Computed values

When Au4Cu3 (Immm) is calculated with DFT-r2SCAN, the mean atomic volume is 15.0 Å3/atom. When IrCo2NiGa4 (R-3m) is calculated with DFT-r2SCAN, the mean atomic volume is 12.5 Å3/atom. We ran LAK on Tl2LiAlH6 (Fm-3m) and found that its mean atomic volume is 13.1 Å3/atom. We ran DFT-PBEsol on Sc3Ni2Cu (P-3m1) and found that its mean atomic volume is 15.6 Å3/atom.